Computed values

- bare Ni(111), ordered monolayer of the thiol C18H38S (R-SH → RS* + ½ H2, R = octadecyl), 4.81 molecules per nm², 1 per cell: r2SCAN+rVV10 on rev-vdW-DF2 geometries (remark: not checked against measurements; uncertain by about 0.2 μB) FM slab spin moment difference, coated minus uncoated -0.4 μB per molecule